DFT results

At the r²SCAN with HSE06's shift level, 82GeO2–13ZnO–5SiO2 glass (mol%) (remark: a learned potential made the glass) shows a computed optical gap E_opt from Tauc extrapolation of 4.441 eV and a refractive index n at λ = 633 nm of 1.686.
According to r²SCAN with HSE06's shift, amorphous Sb33In11Se56 (remark: a learned potential made the glass) has a refractive index n at λ = 1550 nm of 3.496.